Computed values

r²SCAN run on Cu2AuSbSe4 (space group I-42m) finished: density of states at the Fermi energy including spin-orbit interaction = 0.16 per eV per atom
r2SCAN+rVV10 run on monoclinic Rb₃NaTh₂Te₆ (space group C2/m) finished: occupied Te 5s band centre relative to the VBM = -9.81 eV, tellurium 5p occupation number per atom = 4.8, occupied Te 5p band centre relative to the VBM = -1.41 eV
r²SCAN run on SrFeOSe (space group Pnma) finished: average Sr Bader charge = 1.55 e, average Fe Bader charge = 1.13 e, average O Bader charge = -1.36 e, average Se Bader charge = -1.32 e
r²SCAN run on hexagonal Mg₃CuGa₃Ge₂ (space group P6̄2m) finished: copper 3d occupation number per atom = 9.7, occupied Cu 3d band center relative to the Fermi level = -3.91 eV, gallium 4s occupation number per atom = 1.3, occupied Ga 4s band center relative to the Fermi level = -6.60 eV, gallium 4p occupation number per atom = 2.6, occupied Ga 4p band center relative to the Fermi level = -4.16 eV
r²SCAN run on tetragonal CuGa₂AsSe₂ (space group I4̄m2) finished: main component Vzz of the EFG tensor at Cu = -1.37 ×10²¹ V/m², Cu-site field-gradient asymmetry parameter = 0.00, Cu NQCC (absolute value) = 7.28 MHz, Cu NQR frequency ν_NQR (highest line) = 3.64 MHz, main component Vzz of the EFG tensor at Ga = -3.03 ×10²¹ V/m², Ga-site field-gradient asymmetry parameter = 0.63
r²SCAN run on tetragonal CaPt₂GeSi (space group P4/nmm) finished: volume per atom = 18 Å^3/atom
r2SCAN + SOC run on rhombohedral lutetium oxybromide (space group R3̄m) finished: SOC-induced valence-band spin splitting = 0.00 meV, linear spin-splitting coefficient for holes = 0.00 eV Å, conduction band spin-splitting energy = 0.00 meV, spin-splitting strength α in the conduction band = 0.00 eV Å
r²SCAN run on orthorhombic Sr₅In₂ (space group Ibam) finished: absorptive part of the interband relative permittivity at 0.5 eV = 30, absorptive part of the interband relative permittivity at 0.75 eV = 31, absorptive part of the interband relative permittivity at 1 eV = 28, absorptive part of the interband relative permittivity at 1.25 eV = 24, absorptive part of the interband relative permittivity at 1.5 eV = 28, absorptive part of the interband relative permittivity at 2 eV = 14
r²SCAN run on monoclinic La₄Ru₂Zn₃ (space group C2/m) finished: R at λ = 450 nm = 53 %, R at λ = 550 nm = 51 %, R at λ = 633 nm = 54 %, R at λ = 650 nm = 54 %
r²SCAN run on triclinic HgAsP (space group P1) finished: shear modulus = 16.0 GPa, Young's modulus (Y) = 41.1 GPa, Poisson's coefficient ν = 0.29, mass per unit volume = 7.06 g/cm^3, bulk modulus = 31.4 GPa, universal anisotropy = 2.1
r2SCAN+U shifted to the HSE06 gap run on monoclinic Zn₂FeSbO₆ (space group P2₁/m) finished: direct absorption onset at α = 1 μm⁻¹ = 3.77 eV, calculated absorption edge offset above Eg = 0.35 eV, direct absorption onset at α = 10 μm⁻¹ = 3.99 eV, 589 nm absorption coefficient due to k-conserving transitions = 0.00 per μm, ideal solar cell efficiency for a 0.5 μm thick absorber with direct absorption only = 0.4 %
r2SCAN+U shifted to the HSE06 gap run on huntite-type yttrium iron borate (space group R32) finished: refractive index at 589 nm (E ⊥ c) = 2.00, n (E ∥ c, λ = 589 nm) = 1.91
r²SCAN run on Sc3Cu6Ga5 (space group Immm) finished: R at λ = 450 nm = 46 %, R at λ = 550 nm = 52 %, R at λ = 633 nm = 60 %, R at λ = 650 nm = 61 %
HSE run on monoclinic Sn₂GeS₄ (space group P2₁/c) finished: calculated minimum direct band gap = 2.33 eV, calculated band gap including spin-orbit coupling = 2.17 eV, calculated smallest direct gap including spin–orbit coupling (SOC) = 2.32 eV
r²SCAN run on Sc2MgZrRh4 (space group R-3m) finished: Sc 3d PDOS at EF (states/eV/Sc atom) = 0.22, Zr 4d PDOS at EF (states/eV/Zr atom) = 0.32, Rh 4d PDOS at EF (states/eV/Rh atom) = 0.19
r2SCAN + SOC run on cubic PtSnS (space group P2₁3) finished: SOC-induced valence-band spin splitting = 180 meV, conduction band spin-splitting energy = 38 meV